Computed values

Q: What does r2SCAN meta-GGA give for C substituting for N (site 3 of 4) in Ga2Al3N4P (space group R3m) (1 in 12)?
A: The lattice constant a is 3.236 Å, the lattice constant c is 41.23 Å, the mean distance from the doped site to its 4 nearest neighbours is 1.937 Å and the change in volume per atom is 0.360 %.

Task: estimate the r2SCAN meta-GGA result for Ca2LaRuO6 (calcium lanthanum ruthenium oxide) (space group R-3).
Answer: lattice constant a 5.920 Å and lattice constant c 13.90 Å

Q: What does r2SCAN meta-GGA give for Al incorporated on the Zn sublattice in MgZn2O3 (magnesium zinc oxide) (space group I4/mmm) (25% Al doping)?
A: The lattice constant a is 2.838 Å, the lattice constant c is 15.52 Å, the mean distance from the doped site to its 6 nearest neighbours is 1.965 Å and the change in volume per atom is 8.616 %.

Q: What does r2SCAN meta-GGA give for Ga incorporated on the Nb sublattice in C15 NbCr2 (space group Fd-3m) (on 1 of 8 sublattice sites)?
A: The lattice constant a is 6.883 Å, the mean distance from the doped site to its 16 nearest neighbours is 2.855 Å and the change in volume per atom is -1.313 %.